Simulation summary

KIF (I4/mmm) by DFT (r2SCAN) => V/N 27.9 A^3/atom
Li2AgAuTiS4 (I222) by rev-vdW-DF2 => hole conductivity effective mass (directional harmonic mean) 0.706 mₑ
BeZnGe2P2As2 (P1) by HSEsol+SOC => calculated E_gap 1.45 eV
Co2CdGe2 (P-3m1) by HISS => calculated E_gap 0.00 eV
HfSnSe4 (C2/m) by r2SCAN+rVV10 (remark: without LO-TO splitting) => maximum zone-center phonon frequency (no LO-TO splitting) 236 cm^-1
Pb3Sn2S4Se (R3m), +1.6% (0001) biaxial strain by DFT (r2SCAN) => E(ε) − E(0) 2.805 meV per atom, mean in-plane normal stress in the tension-positive convention 1.162 GPa
Sn3Ge3S3TeSe2 (Cm) by DFT (PBEsol) => modulus of rigidity (Hill average) 27.27 GPa, Young's modulus (Voigt–Reuss–Hill average) 68.22 GPa, ω_max(Γ) of the simulation cell 203.7 cm^-1, energy relative to the composition-weighted average of SnGeSTe and SnGeSSe in their R3m forms 4.672 meV per atom, ν_H 0.251, longitudinal sound velocity v_l (polycrystalline) 3.827 km/s
Zn5S4Te (R3m), at 1.5 GPa by Stillinger-Weber (force field) => V/N 21.5 A^3/atom